Calculated properties

* chalcopyrite LiGaTe2 (space group I-42d, tetragonal): PBEsol harmonic mean of the directional hole effective masses 0.332 mₑ, Hill shear modulus 12.40 GPa, Hill-averaged Young's modulus 32.64 GPa, C11 40.74 GPa, C12 20.12 GPa
* zinc-blende BP, pressure: 4 GPa: TPSS harmonic mean of the directional hole effective masses 0.290 mₑ
* CaAlSiH (space group P3m1, trigonal), biaxially strained by -1% in the (0001) plane: GLLB-SC harmonic mean of the directional hole effective masses 0.394 mₑ
* ordered Mg0.5Zn0.5O (space group P-4m2, tetragonal), biaxially strained by +2% in the (100) plane: PBEsol harmonic mean of the directional hole effective masses 0.787 mₑ, Hill shear modulus 43.58 GPa, Hill-averaged Young's modulus 116.6 GPa, energy difference ΔE with respect to the unstrained lattice 5.758 meV atom⁻¹, mean in-plane stress (negative in compression) 4.364 GPa